First-principles data

X2-yttrium monosilicate, carriers: electrons; HSE; least vertical distance from the electrons' band to the next, near its edge, in HSE06, up to 5 eV: 0.44 eV
Sc₄Sn₃O₁₂ (No. 2), carriers: electrons; HSE; least vertical distance from the electrons' band to the next, near its edge, in HSE06, up to 5 eV: 0.98 eV
Ga₄Al₂O₉ (No. 12), carriers: electrons; HSE; least vertical distance from the electrons' band to the next, near its edge, in HSE06, up to 5 eV: 0.77 eV
spinel MgGa2O4 (Fd-3m); HSE; least vertical distance from the electrons' band to the next, near its edge, in HSE06, up to 5 eV: 2.89 eV
SrC2 (P42/mmc); HSE; least vertical distance from the electrons' band to the next, near its edge, in HSE06, up to 5 eV: 1.50 eV
gallium(III) phosphate (No. 14), carriers: electrons; HSE; least vertical distance from the electrons' band to the next, near its edge, in HSE06, up to 5 eV: 1.50 eV